Calculated properties

At the rev-vdW-DF2 level, the reaction cyclo[CH2CHCHCHCHCH]* → C6H6* + H* on Si/Ti-terminated Ti5Si3(0001) (remark: not checked against measurements; the program warned about an electronic state) shows a ΔE_rxn (species adsorbed separately) of -1.25 eV.